Calculated properties

1. an N vacancy near the interface of Si3N4 on the polar faces of GaN, 3.3 Å into the GaN from interface 2, the N face, (000-1), of GaN against Si3N4, at a site bonded to 4 Ga: HSE06 (remark: one site in one model; this method missed its lab check; includes rebonding) ε_vert(0→-1) − E_VBM(GaN) 3.81 eV, ionic relaxation energy in charge state -1 after a vertical transition from charge state 0 0.82 eV, ε_vert(-1→0) − E_VBM(GaN) 2.13 eV, ionic relaxation energy in charge state 0 after a vertical transition from charge state -1 0.85 eV, configuration coordinate displacement ΔQ for the 0/-1 transition 4.0 amu^½ Å
2. N-vacancy defect near the interface of pseudomorphically strained Al0.25Ga0.75N on GaN(0001), 6.2 Å into the GaN from interface 2, the N face, (000-1), of GaN against Al0.25Ga0.75N, at a site bonded to 4 Ga: HSE06 (remark: one site in one model; a metastable level; this method missed its lab check) ε_vert(+3→+2) − E_VBM(GaN) 1.47 eV, ionic relaxation energy in charge state +2 after a vertical transition from charge state +3 0.95 eV, ε_vert(+2→+3) − E_VBM(GaN) -0.33 eV, ionic relaxation energy in charge state +3 after a vertical transition from charge state +2 0.85 eV, configuration coordinate displacement ΔQ for the +3/+2 transition 4.0 amu^½ Å
3. Ga vacancy near the interface of Al2O3 on GaN(0001), 1.6 Å into the GaN from interface 2, the N face, (000-1), of GaN against Al2O3, at a site bonded to 4 N: HSE06 (remark: one site in one model; a metastable level; the defect moves or rebonds away from this site; this method missed its lab check; includes rebonding) ε_vert(+2→+1) − E_VBM(GaN) 2.97 eV, ionic relaxation energy in charge state +1 after a vertical transition from charge state +2 1.09 eV, ε_vert(+1→+2) − E_VBM(GaN) 0.14 eV, ionic relaxation energy in charge state +2 after a vertical transition from charge state +1 1.74 eV, configuration coordinate displacement ΔQ for the +2/+1 transition 11.3 amu^½ Å
4. interstitial H near the interface of SiO2 on the polar faces of GaN, 5.0 Å into the GaN from interface 1, the Ga face, (0001), of GaN against SiO2, bonded to 1 N at charge +1, bonded to 3 Ga at charge -1: HSE06 (remark: one site in one model; a metastable level; this method missed its lab check) ε_vert(0→-1) − E_VBM(GaN) 2.95 eV, ionic relaxation energy in charge state -1 after a vertical transition from charge state 0 1.04 eV, ε_vert(-1→0) − E_VBM(GaN) 1.05 eV, ionic relaxation energy in charge state 0 after a vertical transition from charge state -1 0.86 eV, configuration coordinate displacement ΔQ for the 0/-1 transition 2.2 amu^½ Å